formula  symmetry  case  method  remark  result
DyInCu3Au  Cm, No. 8  in the DyAgCu3Au lattice  DFT-PBEsol  -  net magnetic moment 0.81 μB per atom
LaNiSb  P63/mmc, No. 194  +3.6% biaxial (10-10) strain at constant perpendicular cell length  DFT-r2SCAN  -  density of states within about 0.2 eV of the Fermi level 0.477 states/eV per atom; energy relative to the unstrained cell 31.56 meV/atom; mean in-plane stress, positive in tension 5.548 GPa
Mg3Cd2S2Te3  Cm  -  DFT-r2SCAN  -  hole mass (harmonic mean over directions) 0.548 m_e
YPb2  Cmcm, No. 63  -  BEEF-vdW  -  density of states within about 0.2 eV of the Fermi level 0.597 states/eV per atom
CaPb3Ge2O8  C2, No. 5  -0.5% uniaxial strain parallel to [010]  DFT-HSE06  -  computed smallest direct gap 4.115 eV; hole mass (harmonic mean over directions) 1.511 m_e; energy relative to the unstrained cell 0.116 meV/atom; uniaxial stress, positive in tension -0.483 GPa
LaBi2  P4/nmm, No. 129  -  DFT-PBEsol  -  density of states within about 0.2 eV of the Fermi level 0.807 states/eV per atom; energy relative to the Cmcm structure 89.42 meV/atom
Nb5Mo  P-3m1, No. 164  -  DFT-r2SCAN  -  density 8.844 g/cm³; mean distance to the nearest neighbour 2.820 Å; lattice constant a 4.624 Å; lattice constant c 5.683 Å; mean distance from the Nb site to its first shell of neighbours 2.998 Å
In5GaP3Sb3  Pmm2, No. 25  -  LAK  -  median energy of the optical transitions 4.026 eV
Na2SO3  P21/c, No. 14  -  DFT-r2SCAN  -  mean electron effective mass 1.98 electron masses
Ba2FePtO6  Fm-3m, No. 225  -0.8% isotropic strain within the (110) plane  DFT-PBEsol  -  net magnetic moment 0.52 μB per atom
ScAgIn2  Fm-3m, No. 225  -  DFT-r2SCAN  -  shear modulus (Hill average) 18.65 GPa; Young's modulus (Hill average) 51.39 GPa; elastic constant C11 90.69 GPa; elastic constant C12 59.99 GPa; elastic constant C44 21.23 GPa; Poisson's ratio (Hill average) 0.378
MoCo5Al2  R-3m, No. 166  -  MACE-MPA-0 (machine-learned potential)  -  shear modulus (Hill average) 37.91 GPa; Young's modulus (Hill average) 107.5 GPa; elastic constant C11 321.4 GPa; elastic constant C12 177.9 GPa; elastic constant C13 144.6 GPa; elastic constant C33 366.2 GPa
Sr4SeTe3  Cmmm, No. 65  -  DFT-r2SCAN  doubtful  mean electron effective mass 0.36 electron masses
KSnAs  P63mc  -  DFT-PBEsol  -  computed smallest direct gap 0.451 eV
PtSnSe3  P1, No. 1  Cm site ordering  rev-vdW-DF2  -  volume 23.9 Å³ per atom
Re3Ir  Pm-3m  -2% biaxial strain in the (001) plane  DFT-HSE06  -  volume 14.0 Å³ per atom
La3Pt2Ge2  Immm, No. 71  -  r²SCAN+rVV10  -  density of states within about 0.2 eV of the Fermi level 0.644 states/eV per atom
TiTa5Ge3  R3  +1.6% biaxial strain in the (0001) plane, other dimensions held  SG4  -  density of states within about 0.2 eV of the Fermi level 0.481 states/eV per atom
La2GaTe  R-3m, No. 166  -  DFT-HSE06  -  computed band gap 0.00 eV
Ga3B3As4Bi2  P3m1  -  PET-MAD-S 1.6 (machine-learned potential)  without LO-TO splitting  highest zone-center phonon frequency 625 cm⁻¹
CBr3F3Ge  C2/m, No. 12  in the CCl3F3Ge lattice  HSEsol  -  computed smallest direct gap 4.654 eV; hole mass (harmonic mean over directions) 1.751 m_e
Mn4FePtNi4  P4mm, No. 99  -  AM05  doubtful: it includes the strain energy of another functional's geometry  formation energy 0.06 eV per atom
RbPtO6I  P312, No. 149  in the KPtO6I lattice  TM  -  computed smallest direct gap 2.399 eV
FeCoGa  I4mm, No. 107  -  DFT-r2SCAN  doubtful  shear modulus (Hill average) 67.34 GPa; Young's modulus (Hill average) 176.0 GPa; elastic constant C11 200.3 GPa; elastic constant C12 126.6 GPa; elastic constant C13 129.4 GPa; elastic constant C33 193.9 GPa